Simulation summary

compound & symmetry & case & theory & net moment [μB/atom] & experiment \\
\hline
Cr$_{4}$InTe$_{8}$ & F$\bar{4}$3m, No. 216 & uudd state & DFT-r2SCAN & 0.00 & - \\
NbWMo2Co12 & P-6m2 & - & DFT-PBEsol & 0.15 & - \\
VTiNbS6 & R3 & on the lattice of VHfNbS6 & HSE06+D3(BJ) & 0.22 & - \\
hexagonal tricobalt nitride & - & (10$\bar{1}$0) in-plane biaxial strain of +1.6% & DFT-PBEsol & 0.64 & - \\
CrN$_{4}$Sc$_{3}$ & P2/c, No. 13 & lattice fixed to that of Sc$_{3}$MoN$_{4}$ & DFT-PBEsol & 0.34 & - \\
Fe$_{3}$Ta$_{2}$Zr & P4/mmm, No. 123 & ↑↓↑↓ spin stacking of (100) planes & DFT-PBEsol & 0.00 & - \\
C8H20AsLiO4 & C2/c & at 3 GPa & HSE06+D3(BJ) & 0.06 & - \\
Mn2RuGa & P4/mmm & - & PBEsol+SOC & 0.00 & Mn2RuGa (C1b, F-43m): saturation moment per atom 0.1 μB (cubic film) \\